Simulation summary

| Compound | Symmetry | System | Theory | Remark | Total magnetic moment per atom [μB/atom] |
|---|---|---|---|---|---|
| CrIr2Rh | I4/mmm, tetragonal | (100) face, 7.5 Å slab | DFT-LDA | - | 0.29 |
| YMnAu4 | - | slab model of the (110) surface, thickness ≈ 8 Å, Pd substituted for the outermost Au | r²SCAN | - | 0.77 |
| IrCo4Ni3 | P3m1, trigonal | (11-20) face, 3.8 Å slab | HSE | doubtful: the cells may be in different spin or electronic states, so their differences needn't come from the stated change | 1.42 |
| neptunium dodecaboride (NpB12) | Fm-3m, cubic | - | DFT-LDA | - | 0.00 |
| PdNiCu | I4mm, tetragonal | (110) face, 9.4 Å slab | GGA-PBEsol | - | 0.26 |
| Ta2Rh2In | - | slab model of the (001) surface, slab thickness of about 8 Å, indexed in the ordered cell, Ta atoms nearest the surface replaced with V | PBEsol+SOC | - | 0.89 |
| Cr2As | P4/nmm, tetragonal | (100) face, 5.2 Å slab | r²SCAN | - | 2.66 |
| Ir2CoPt | P4mm, tetragonal | (110) face, 7.6 Å slab | vdW-DF-C09 | doubtful | 0.41 |
| LiCrSe2 | - | (11-20) film, about 7 Å thick ({110} on the underlying cubic axes), with K for the outermost Li | WC | - | 0.75 |
| Ba3Cu2O5 | - | (010) film, about 8 Å thick (on the ordered crystal's own axes), with Ca for the outermost Ba | HSE | - | 0.10 |
| Na2Li2IrO4 | C2/m, monoclinic | (001) face, 12.0 Å slab | HSE | doubtful: a missing or small moment may come from starting with too little spin, or none | 0.00 |
| FePt2 | I41/amd | - | HISS | - | 1.28 |
| CoCu8 | I4/mmm, tetragonal | (001) face, 5.3 Å slab | r²SCAN+rVV10 | - | 0.19 |
| BaMnPF | P4/nmm | (100) surface, 3.9 Å film | GGA-PBEsol | - | 0.72 |
| ScMnRh2 | Fm-3m | (110) surface, 4.4 Å film | HSE | - | 1.29 |
| Co2AgAl4 | R-3m, rhombohedral | (11-20) face, 5.6 Å slab | r²SCAN | - | 0.38 |
| U2Cu4As5 | I4/mmm, tetragonal | (101) face, 7.8 Å slab | GGA-PBEsol | - | 0.29 |
| NaCl-type neptunium monoselenide | - | (110) face, 10.1 Å slab | r²SCAN | doubtful: the cell isn't fully relaxed | 2.30 |
| Ti5FeN6 | C2/m, monoclinic | (010) face, 13.4 Å slab | GGA-PBEsol | not the ground state | 0.29 |
| Sr6TiMnSn2O14 | Amm2, orthorhombic | - | BEEF-vdW | - | 0.12 |
| VCu2Ni | I-4m2 | - | GGA-PBEsol | doubtful: it relaxed to a cell whose proportions differ from the given one's by over 8% | 0.26 |
| CoPdNi3 | Cm | (010) surface, 6.4 Å film | HSE | doubtful: the cells may be in different spin or electronic states, so their differences needn't come from the stated change | 1.05 |
| RuTlF6 | R-3m, rhombohedral | (11-20) face, 15.5 Å slab | r²SCAN | - | 0.38 |
| La3YNi14 | R3m, rhombohedral | - | r²SCAN+rVV10 | - | 0.17 |